Calculated properties

At the HSE06 hybrid DFT level, rhombohedral TaBiSr₂O₆ (R3, no. 146) shows a net spin moment of 0.00 μB/atom.